First-principles data

| Formula | Case | Method | Remark | ¹⁷O Fermi contact term [MHz] | Smallest-magnitude ¹⁷O A-tensor principal component [MHz] | ¹⁷O hyperfine principal value (intermediate in magnitude) [MHz] | Largest-magnitude principal value of the ¹⁷O hyperfine tensor [MHz] |
|---|---|---|---|---|---|---|---|
| a-InGaZnO (In:Ga:Zn = 4:1:1) | O atom (neighbours In at 2.04 Å (which has 5 O), In at 2.13 Å (5 O), In at 2.30 Å (6 O); 3.77 Å from the defect) at an O vacancy holding one H (charge 0; as H on metal; the missing O was bonded to 3 In; nearest metals Ga at 2.0 Å, In at 2.3 Å, In at 2.3 Å, In at 2.6 Å and In at 3.7 Å) | r2SCAN meta-GGA | not checked against measurements; a learned potential made the glass; the structure isn't a minimum in HSE06; it may ionize in a larger cell; this form is never the stable one in HSE06 | -52.7 | -38.2 | -38.9 | -81.0 |
| amorphous In-Ga-Zn oxide (In:Ga:Zn = 4:2:3) | O atom (neighbours Ga at 1.84 Å (which has 4 O), Zn at 1.97 Å (4 O), In at 2.19 Å (5 O); 3.22 Å from the defect) at an O vacancy holding one H (charge 0; as H on metal; the missing O was bonded to 2 In and 2 Zn; nearest metals In at 1.9 Å, Zn at 2.2 Å, In at 2.3 Å, Zn at 2.3 Å and In at 3.3 Å) | r2SCAN meta-GGA | not checked against measurements; a learned potential made the glass; this form is never the stable one in HSE06 | -83.0 | -68.0 | -69.0 | -111 |